Calculated properties

Compound, Symmetry, Method, Elastic stiffness c44 [GPa], Hill-averaged Poisson ratio, Longitudinal sound velocity v_l (polycrystalline) [km s⁻¹], v_t (polycrystal) [km s⁻¹], Debye temperature Θ_D from the average sound velocity [K]
LaPtAsO, "P4/nmm, No. 129", MACE-MPA-0 (machine-learned potential), 33.16, 0.345, 3.621, 1.764, 224.3